Simulation summary

rutile TiO₂, Os dopant on a Ti site, charge +2, spin 1, about C2h symmetry, nucleus: Ti with 6 O at 1.92 to 2.01 Å, 3.6 Å from the atom with the most spin, mean of 2 alike | PBEsol on HSE06 geometries (remark: hardly checked against measurements for such a metal) | A_iso(⁴⁷Ti) -1.30 MHz | dipolar hyperfine constant T for ⁴⁷Ti (A∥ = a_iso + 2T) -0.26 MHz
wurtzite AlN (P63mc), Be on Al's site next to Ti on Al's site, charge -1, spin 1/2, about Cs symmetry, nucleus: Ti with 5 N at 1.91 to 2.74 Å, part of the defect and with the most spin | HSE06 (remark: transition-metal guests' couplings missed their lab check; much of the isotropic part may be the PAW potential's error; the orbital term is left out, and may be large) | A_iso(⁴⁷Ti) 40.5 MHz